Task: estimate the r2SCAN result for an O atom (bonded to 1 In, 1 Ga and 1 Zn; 3.17 Å from the defect) at an O vacancy (charge 0; the missing O was bonded to 3 In and 1 Ga; nearest metals In at 1.6 Å, In at 2.2 Å, In at 2.5 Å, Ga at 2.6 Å and Zn at 3.4 Å) in amorphous InGaZnO4 of low density (4.75 g/cm³) (remark: not checked against measurements; a learned potential made the glass; with the core hole its sign may differ).
Answer: initial-state O 1s binding-energy shift (relative to its element's mean in the defect-free film) -0.24 eV and initial-state O 1s binding-energy shift (relative to the same atom without the defect) -0.13 eV